When orthorhombic Ag3Cu2Pd7 (space group Fmmm, no. 69) is calculated with DFT-r2SCAN, the formation energy per atom is -0.04 eV/atom. When tetragonal Sn12AgCa3 (space group P4/mmm, no. 123) is calculated with DFT-r2SCAN, the formation energy per atom is -0.19 eV/atom.